Computed values

| Formula | Symmetry | Case | Functional | Result | expt. |
|---|---|---|---|---|---|
| Cd2Zn3O5 | Imm2 | - | DD-r2SCANH | computed smallest direct gap 1.866 eV | Cd0.4Zn0.6O (alloy, wurtzite, P63mc): optical gap = 2.95 eV (direct, electrodeposited polycrystalline film, optical transmission) |
| BeCd$_2$Se$_3$ | No. 9 | - | DD-r2SCANH | computed smallest direct gap 2.673 eV | - |
| AlLa$_2$O$_6$Ru | No. 148 | - | TM | volume 12 Å³ per atom | - |
| BGaInP$_3$ | No. 186 | (0001) biaxial strain, ε$_∥$ = -3%, ε$_⊥$ = 0 | PET-OMAD-S (machine-learned potential) | lowest optical phonon at the zone centre (negative if imaginary) 34.39 cm⁻¹ | - |
| Ru$_2$SiZr | No. 225 | uniaxial strain ε = -3% along [001] | vdW-DF-cx | energy relative to the unstrained cell 15.24 meV/atom; uniaxial stress, positive in tension -11.24 GPa | - |
| HgMgS$_4$Zn$_2$ | No. 160 | +1.2% (0001) biaxial strain | LDA | volume 21 Å³ per atom | - |
| gallium monophosphide (GaP) | No. 194 | pressurized to 2 GPa | r2SCAN | density of states within about 0.2 eV of the Fermi level 0.324 states/eV per atom; mean Fermi velocity 7.096 10⁵ m/s | - |
| TaOs2In | Fm-3m | - | HSE12s | volume 16 Å³ per atom | - |